crystal; case; method; remark; IAO-derived net atomic charge q(O) in the ground state [e]
SiO2 film on the Si(111) substrate; "O atom (bonded to 2 Si at 1.56 to 1.68 Å with an angle of 121°; 1.6 Å from the defect's centre; 4.3 Å into the amorphous SiO2 from the interface) at a Si dangling bond (backed by three O) (charge +1; 4.5 Å into the amorphous SiO2 from the interface) in a stack"; HSE06; one small model of the interface; -0.86
HfO2/SiO2 on Si(001) (model 2); "O atom (bonded to 2 Si at 1.64 to 1.65 Å with an angle of 149°; 1.7 Å from the defect's centre; at the Si/SiO2 interface at the channel's upper face) at a Si dangling bond (backed by two Si and one O) (charge 0; spin moment 1 μB; 0.6 Å into the Si from the Si/SiO2 interface at the channel's upper face) in a stack"; HSE06; one small model of the interface; -0.89